According to r2SCAN with HSE06 band edges, Mn replacing vanadium in Sr$_2$BiV$_3$O$_{11}$ (space group P$\bar{1}$) (site multiplicity 2, Wyckoff letter i, coordinates 0.14, 0.11, 0.84) has a transition level above valence band (+2/+1) of 0.96 eV, a transition level below conduction band (+2/+1) of 3.09 eV, a transition level above valence band (+1/0) of 1.54 eV, a transition level below conduction band (+1/0) of 2.51 eV, a transition level above valence band (0/-1) of 2.95 eV and a transition level below conduction band (0/-1) of 1.10 eV.